DFT results

HSE06 predicts that an N vacancy near the interface of SiO2 on GaN(1-100) (4.4 Å into the GaN from interface 1, at a site bonded to 4 Ga) (remark: one site in one model; a metastable level; this method missed its lab check) has an ε(+3/+2) − E$_{VBM}$, GaN of 0.43 eV, a (+3/+2) charge transition level below the CBM of GaN of 2.78 eV, a defect level (+3/+2) above E$_{V}$ of a-SiO$_{2}$ of 1.32 eV, a trap level (+3/+2) below E$_{C}$ of a-SiO$_{2}$ of 6.15 eV, an ε(+2/+1) − E$_{VBM}$, GaN of 0.37 eV and a (+2/+1) charge transition level below the CBM of GaN of 2.84 eV.